Simulation summary

La6Zn2Al (Immm) by r2SCAN meta-GGA => La 5d PDOS at EF (states/eV/La atom) 1.36, La 4f PDOS at EF (states/eV/La atom) 0.14, Zn 3d PDOS at EF (states/eV/Zn atom) 0.017, Al 3p PDOS at EF (states/eV/Al atom) 0.65